Calculated properties

Cd2SeS (Cm) | GGA-PBE | ΔE_mix vs. P63mc CdSe and P63mc CdS: 6.458 meV per atom